Relaxed structures from a DFT study of these cases, among others:
- the reaction HCl(g) → HCl(surface, split or whole) on initially bare rutile SnO2(110), after adsorbing 0.8 HCl per nm²
- the reaction HCl(g) → HCl(surface, split or whole) on initially bare rutile SnO2(110), after adsorbing 1.6 HCl per nm²
- the removal of one surface atom as H2O(g) on initially bare rutile SnO2(110), after adsorbing 1.6 HCl per nm²
- the reaction HCl(g) → HCl(surface, split or whole) on initially bare rutile SnO2(110), after adsorbing 2.3 HCl per nm²
- the removal of one surface atom as H2O(g) on initially bare rutile SnO2(110), after adsorbing 2.3 HCl per nm²
- the reaction HCl(g) → HCl(surface, split or whole) on initially bare rutile SnO2(110), after adsorbing 3.1 HCl per nm²
- the removal of one surface atom as SnCl4(g) on initially bare rutile SnO2(110), after adsorbing 3.1 HCl per nm²
- the removal of one surface atom as H2O(g) on initially bare rutile SnO2(110), after adsorbing 3.1 HCl per nm²

They can include metastable forms and reference structures, such as a clean host or a free molecule. Learned potentials proposed many of the starting structures, and made any amorphous part.

The surface at one coverage (Cl9H9O96Sn48), relaxed in r2SCAN+rVV10 with the first 72 atoms held:
162
Lattice="11.7086 0 0 4.0184 10.9974 0 0 0 32" pbc="T T F"
O 7.163 0.916 2
O 9.784 2.749 2
O 12.405 4.582 2
O 3.318 6.415 2
O 5.939 8.248 2
O 8.56 10.081 2
Sn 5.852 0 3.164
Sn 8.473 1.833 3.164
Sn 11.095 3.666 3.164
Sn 13.716 5.498 3.164
Sn 4.628 7.331 3.164
Sn 7.25 9.164 3.164
O 9.682 0.104 3.285
O 4.644 1.728 3.286
O 12.303 1.937 3.285
O 7.265 3.561 3.286
O 3.216 3.77 3.285
O 9.886 5.394 3.286
O 5.837 5.603 3.285
O 12.507 7.226 3.286
O 8.458 7.436 3.285
O 3.42 9.059 3.286
O 11.079 9.269 3.285
O 6.041 10.892 3.286
Sn 11.706 0 3.57
Sn 2.619 1.833 3.57
Sn 5.24 3.666 3.57
Sn 7.861 5.498 3.57
Sn 10.482 7.331 3.57
Sn 13.104 9.164 3.57
O 7.163 0.916 4.616
O 9.784 2.749 4.616
O 12.405 4.582 4.616
O 3.318 6.415 4.616
O 5.939 8.248 4.616
O 8.56 10.08 4.616
O 11.706 0 5.556
O 2.619 1.833 5.556
O 5.24 3.666 5.556
O 7.861 5.499 5.556
O 10.482 7.332 5.556
O 13.103 9.165 5.556
Sn 7.163 0.916 6.634
Sn 9.784 2.749 6.634
Sn 12.405 4.582 6.634
Sn 3.317 6.415 6.634
Sn 5.939 8.248 6.634
Sn 8.56 10.081 6.634
O 9.226 0.756 6.745
O 5.099 1.077 6.744
O 11.847 2.589 6.745
O 7.72 2.91 6.744
O 2.76 4.421 6.745
O 10.341 4.743 6.744
O 5.381 6.254 6.745
O 12.962 6.576 6.744
O 8.002 8.087 6.745
O 3.875 8.409 6.744
O 10.623 9.92 6.745
O 6.496 10.242 6.744
Sn 1.308 0.916 6.898
Sn 3.929 2.749 6.898
Sn 6.551 4.582 6.898
Sn 9.172 6.415 6.898
Sn 11.793 8.248 6.898
Sn 14.414 10.081 6.898
O 11.706 0 8.166
O 2.619 1.833 8.166
O 5.24 3.666 8.166
O 7.861 5.498 8.166
O 10.482 7.331 8.166
O 13.104 9.164 8.166
O 9.787 2.751 8.743
O 7.156 0.902 8.753
O 12.412 4.588 8.756
O 3.314 6.411 8.758
O 5.948 8.243 8.756
O 8.568 10.072 8.764
Sn 8.468 1.825 10.047
O 4.673 1.682 10.15
O 7.296 3.512 10.135
Sn 11.103 3.67 10.058
Sn 2.007 5.496 10.091
Sn 4.63 7.329 10.072
O 3.451 9.015 10.148
Sn 7.253 9.165 10.087
O 6.073 10.849 10.146
Sn 9.869 10.995 10.093
O 9.654 0.147 10.153
Sn 2.619 1.829 10.203
O 12.272 1.98 10.155
Sn 5.241 3.661 10.195
O 3.185 3.81 10.163
O 9.92 5.354 10.158
Sn 7.862 5.493 10.193
O 5.807 5.641 10.157
O 12.534 7.184 10.172
Sn 10.485 7.33 10.215
O 8.434 7.475 10.182
Sn 13.11 9.163 10.204
O 11.052 9.307 10.184
Sn 4.02 10.993 10.199
O 7.179 0.921 11.403
O 9.771 2.758 11.357
O 12.388 4.582 11.413
O 3.305 6.433 11.399
O 5.934 8.25 11.395
O 8.56 10.091 11.417
O 2.618 1.813 12.232
O 5.259 3.632 12.219
O 7.873 5.451 12.217
O 13.131 9.168 12.239
O 4.029 10.982 12.224
O 10.504 7.312 12.283
O 5.385 6.237 13.345
O 9.255 0.77 13.434
O 5.13 1.102 13.418
O 11.816 2.556 13.426
Sn 9.781 2.756 13.389
O 2.757 4.402 13.36
O 10.317 4.736 13.443
O 8.029 8.08 13.379
O 10.643 9.913 13.429
O 6.488 10.223 13.415
Sn 1.315 0.899 13.511
Sn 7.179 0.907 13.482
Sn 3.932 2.743 13.492
O 7.725 2.924 13.474
Sn 6.533 4.574 13.491
Sn 12.41 4.558 13.502
Sn 3.321 6.402 13.471
Sn 9.14 6.392 13.489
O 12.959 6.57 13.472
Sn 5.949 8.235 13.472
Sn 11.83 8.263 13.507
O 3.885 8.396 13.472
Sn 8.56 10.094 13.503
Sn 14.447 10.084 13.515
O 2.615 1.848 14.792
O 13.13 9.193 14.808
O 4.07 10.947 14.826
O 5.198 3.707 14.858
O 7.8 5.523 14.852
H 4.725 4.365 15.416
H 7.341 6.205 15.4
Cl 10.475 7.329 15.382
O 9.612 2.835 15.508
H 11.555 0.315 15.751
H 2.702 1.766 15.776
H 8.853 2.258 15.796
Cl 3.42 6.153 15.845
Cl 6.131 7.987 15.844
H 13.211 9.14 15.795
Cl 8.531 10.228 15.847
Cl 7.316 0.97 15.892
Cl 12.326 4.371 15.862
H 10.374 2.578 16.081
Cl 11.194 1.112 17.43
H 14.21 10.378 17.737
H 1.427 1.558 17.785
Cl 2.733 1.803 17.829
Cl 13.592 9.199 17.8
